Calculated properties

Tl2HfSi2O7 in P21/m by DFT-r2SCAN => calculated least direct gap 4.29 eV, calculated band gap with spin-orbit coupling 3.98 eV
CoLi₂Cs₂O₄ in P1̄ by DFT-HSE06 => calculated least direct gap 3.25 eV
CoCdTl₂F₆ in P2/m by DFT-HSE06 => calculated least direct gap 3.78 eV, calculated band gap with spin-orbit coupling 3.60 eV
Rb₂H₇P₃O₉ in P1̄ by DFT-r2SCAN => calculated least direct gap 7.06 eV
Mg₄B₆O₁₃ in I4̄3m by DFT-HSE06 => calculated least direct gap 6.96 eV, calculated band gap with spin-orbit coupling 6.74 eV
SrAu2(SO4)4 in Fddd by DFT-HSE06 => calculated least direct gap 3.55 eV, calculated band gap with spin-orbit coupling 3.58 eV, calculated least direct gap with spin-orbit coupling 3.63 eV
FeSb₃P₆O₂₄ in R3 by DFT-HSE06 => calculated least direct gap 4.76 eV, calculated band gap with spin-orbit coupling 4.59 eV
PtCs₅O₂Se in P4/mmm by DFT-HSE06 => calculated least direct gap 1.57 eV